Calculated properties

Ca₂BCN in Cm
functional: DD-RSH-CAM
theoretical lowest direct band-to-band transition energy minus band gap in DD-RSH-CAM: 0.64 eV

Tl2CdHfSe4 in I-42m
functional: r2SCAN+rVV10
bulk modulus: 32 GPa
shear modulus of elasticity: 13 GPa
modulus of elasticity: 35 GPa

Li2CdCl4 in C2
functional: a learned potential, harmonic, on a structure that the potential relaxed and DFT didn't
minimum optical mode frequency at Γ from a machine-learning force field (MLFF, imaginary modes negative): 52 cm-1
highest Γ-point phonon frequency without LO-TO splitting (machine-learning potential): 433 cm-1
lowest vibrational wavenumber among modes that double the unit cell (machine-learned force field, negative when imaginary): 16 cm-1
wavenumber of the largest imaginary mode from a machine-learned force field (written as negative, 0 if absent): 0 cm-1
MLIP maximum phonon frequency: 473 cm-1
MLIP-predicted mean phonon wavenumber: 183 cm-1

Ti4NbMoAl2 in I4/mmm, (101) surface
functional: r2SCAN meta-GGA
specific surface energy: 2.19 J/m²

KAgF₂ in Fd3̄m
functional: HSE06 hybrid DFT
theoretical minimum direct band gap: 3.77 eV

TlI-type AgCl in Cmcm
functional: HSEsol
theoretical minimum direct band gap: 3.53 eV
ρ_calc: 6.03 g cm⁻³
E_compound − E_competing phases: 41 meV/atom
experimental value: AgCl (Fm-3m): smallest direct gap = 5.15 eV; AgCl (cerargyrite, Fm-3m): density = 5.55 g/cm³ (298 K)

Cs2CaCoO4 in P21/m
functional: r2SCAN+U
maximum local moment m_max: 2.95 μ_B
magnetic polarization J: 0.00 T
energy of the lowest non-ferromagnetic order relative to the ferromagnetic state: -8 meV per magnetic atom

CdS₂O₇ in P2₁/c
functional: r2SCANh
theoretical band-gap energy: 6.00 eV

Cs₃CuCoO₅ in P1
functional: r2SCAN meta-GGA
maximum local moment m_max: 2.76 μ_B
magnetic polarization J: 0.00 T
energy of the lowest non-ferromagnetic order relative to the ferromagnetic state: -318 meV per magnetic atom

Cr₂OF₅ in I4̄m2
functional: r2SCAN+U
degree of spin polarisation of a current flowing in the best direction: 0.0 %
largest altermagnetic band splitting: 0.00 eV
average altermagnetic (AM) splitting of opposite-spin bands: 0.000 eV
stabilization energy of the best altermagnetic state over the best non-altermagnetic state: -1.4 meV per magnetic atom

ThIrH₃ in P6̄m2
functional: r2SCAN meta-GGA
heat of formation: -0.31 eV atom⁻¹

Na7Re2N7 in P-1
functional: r2SCAN meta-GGA
ρ_calc: 3.69 g cm⁻³
cohesive energy E_c: 3.86 eV atom⁻¹

GdTiN₂ in R3̄m
functional: r2SCAN meta-GGA
heat of formation: -1.74 eV atom⁻¹

Cu₃SiTe₃ in R3̄
functional: r2SCAN meta-GGA
ρ_calc: 5.92 g cm⁻³
cohesive energy E_c: 3.34 eV atom⁻¹

CaMg₂(SO₄)₃ in P6₃/m, start: r²SCAN
functional: GW (G0W0 from r2SCAN)
theoretical band-gap energy: 9.76 eV

Cd₃BeS₄ in P6₃mc
functional: r2SCAN+rVV10
V/N: 21.9 A^3/atom